Calculated properties

gaseous In(SiMe3)Cl, name: chloro(trimethylsilyl)indium by ωB97M-V//ωB97X-D3(BJ) (remark: not checked against measurements) → adiabatic electron affinity (EA_a) 1.93 eV
baddeleyite-type HfO2, technetium substituting for hafnium, net spin moment: 1 μB for charge -4, 0 μB for charge -5 by HSE06 (remark: one charge is never the lowest (negative U); the host also self-traps holes; such values missed their lab check) → PL band width W(0 K) for hole capture by the -5 state 0.48 eV
monoclinic (P21/c) Hf0.5Zr0.5O2 with Sn on 12.5% of the cation sites, stress-free, one quasi-random Hf14Zr14Sn4O64 cell by HSE06 on r2SCAN+rVV10 geometries (remark: not checked against measurements) → energy of the highest filled state with respect to the polar Pca2_1 phase's, with the anions as the alignment reference 0.05 eV, lowest unoccupied level relative to that of the polar Pca21 phase, aligned at the anions -0.21 eV
alpha-cristobalite SiO2 (101) surface carrying 4.9 × 10¹⁴ single silanols/cm², band of the C-C stretch of CH2 bonded to C and Si (mixed with the rock of CH3 bonded to C; C-C stretch of CH3 bonded to C; the lower in wavenumber of 2 such; one mode per cell) at the reacting site after the step O-H* + Si(nPr)(OMe)3 → O-Si(nPr)(OMe)2* + MeOH, 1.6 nm² cell by rev-vdW-DF2 (remark: the product may have lower forms) → average length of the bonds undergoing the stretching vibration 1.542 Å
YRh2Si2 in I4/mmm, averaged over orientations, single crystal with fully diffuse surfaces by RPBE + a Boltzmann size-effect model (remark: not checked against measurements; its bulk resistivity comes from a calculation that missed its lab check) → resistivity of a 5 nm wide square wire at 295 K 57.6 uOhm cm, resistivity of a 10 nm wide square wire at 295 K 40.0 uOhm cm, resistivity of a 20 nm wide square wire at 295 K 31.0 uOhm cm, resistivity of a 50 nm wide square wire at 295 K 25.8 uOhm cm
low-density a-InGaZnO4 (ρ = 5.24 g/cm³), O atom (bonded to 2 Ga and 1 Zn; 3.11 Å from the defect) at interstitial H (charge +1; as a hydroxyl; nearest metals Ga at 2.4 Å, In at 2.6 Å, Zn at 3.2 Å, Zn at 3.4 Å and Ga at 3.8 Å) by LAK on r2SCAN geometries (remark: such values missed their lab check; a learned potential made the glass; the structure isn't a minimum in HSE06; the sign means little, as η is near 1) → C_Q (e²qQ/h) of ¹⁷O 4.61 MHz
electron-impact fragmentation of TiCl3(O2CH) gas into the cation TiCl2(O2CH)⁺ and the atomic anion Cl⁻ by r2SCAN-D4//ωB97X-D3(BJ) (remark: not checked against measurements) → thermochemical reaction threshold ΔE(0 K) 8.00 eV
SiMe3(NMe2) adsorbed on bare NiSi(010), in the setting Pnma, whose b is the shortest axis, coverage 0.89 per nm², intact by vdW-DF2 (remark: not checked against measurements; the thin slab distorts; the surface is metastable, as it has a lower form) → binding energy to the surface (negative if bound) -0.68 eV
complex of one oxygen vacancy and 2 fluorine atoms near the m-HfO2(001)/a-SiO2 interface, 0.2 Å into the monoclinic HfO2 from interface 1 by HSE06 (remark: one site in one model) → M_tot (spin) for charge state -2 0.00 μB
alpha-Al2O3 in R-3c, C_Al-V_Al associate, charge +3, spin 5/2, about C1 symmetry, nucleus: O with 4 Al at 1.86 to 2.07 Å, 2.46 Å from the atom with the most spin by PBEsol on HSE06 geometries → ¹⁷O A_iso -2.60 MHz, anisotropic ¹⁷O hyperfine coupling constant b (A∥ = a + 2b) -5.92 MHz, C_Q(¹⁷O) -1.32 MHz, integrated spin magnetization in the atom's Voronoi volume 0.204 electrons
short-circuited Rh/o-ZrO2/Rh heterostructure (polar Pca2_1 phase, all layers (111)-oriented), 6 cation planes thick, fcc Rh strained to fit the film, abrupt single-domain model, polarization counted from cubic fluorite by LDA on r2SCAN+rVV10 geometries (remark: not checked against measurements) → out-of-plane E-field in the film (negative if depolarizing) 0.7 MV/cm
fluorinated β-Ga2O3 (010) surface with an F coverage of 11.6 nm⁻², reaction Ga(DME)* + 3 F* → Ga vacancy + GaF3(DME)(g) (DME = 1,2-dimethoxyethane) at a top Ga atom (originally bonded to 3 F and 2 O), 1.37 nm² cell by ωB97M-V//r2SCAN+rVV10 (remark: not checked against measurements; the surface is metastable, as it has a lower form) → etch product desorption energy 5.59 eV